SnGeIn2S5 (R3m, rhombohedral) by rVV10 => bulk modulus B 40 GPa
TiWAl (P6_3/mmc, hexagonal) by PET-MAD-S 1.6 (machine-learned potential) => bulk modulus B 164 GPa
SrAgCuGe2 (I-4m2, tetragonal) by PET-OMat-S (machine-learned potential) => bulk modulus B 64 GPa
Mn3Pb (Pm-3m, cubic) by SevenNet-0 (machine-learned potential) (remark: not the ground state) => bulk modulus B 78 GPa
NaInO2 (R-3m) by DFT-PBEsol => bulk modulus B 99 GPa
NaCuS (P-6m2, hexagonal) by DFT-PBEsol => bulk modulus B 53 GPa
LiMgGaO3 (Imm2, orthorhombic) by DFT-PBEsol => bulk modulus B 148 GPa
MgTiIrGa (F-43m, cubic) by DFT-PBEsol => bulk modulus B 162 GPa
BaSrPdPtH8 (Cm, monoclinic) by DFT-PBEsol => bulk modulus B 39 GPa
Nb2Ru (P-3m1, trigonal) by HISS => bulk modulus B 250 GPa
Ti2Mn2Ru (R-3m, rhombohedral) by MACE-MPA-0 (machine-learned potential) (remark: doubtful: it relaxed to a cell whose proportions differ from the given one's by over 8%) => bulk modulus B 169 GPa
TiAuGa (F-43m, cubic) by DFT-PBEsol => bulk modulus B 134 GPa
Cd3Zn4Te7 (R3m, rhombohedral) by SevenNet-l3i5 (machine-learned potential) => bulk modulus B 39 GPa
Ti2ZrMoC4 (Pmmm, orthorhombic) by DFT-PBEsol => bulk modulus B 281 GPa
LiTaPtHg (F-43m) by HSE12s => bulk modulus B 174 GPa
Ca2PtGaN (P4/mmm, tetragonal) by PET-OMat-S (machine-learned potential) => bulk modulus B 60 GPa
Nb3Ru2Mo2 (R-3m, rhombohedral) by DFT-PBEsol => bulk modulus B 248 GPa
Hf3Zr (P-6m2) by hybrid DFT (HSE06) => bulk modulus B 107 GPa
AlGaB2Sb3As (Pm) by SevenNet-l3i5 (machine-learned potential) => bulk modulus B 60 GPa
TaPdTe3S (P3m1, trigonal) by HSE06+D3(BJ) => bulk modulus B 55 GPa
AgY2Sc (P4/mmm, tetragonal) by PET-MAD-S 1.6 (machine-learned potential) => bulk modulus B 52 GPa
TiPdAu (I4mm, tetragonal) by DFT-PBEsol => bulk modulus B 186 GPa
WPd4 (I4/mmm, tetragonal) by DFT-PBEsol => bulk modulus B 224 GPa
ordered Cd0.6Hg0.4Te (Imm2, orthorhombic) by DFT-PBEsol => bulk modulus B 42 GPa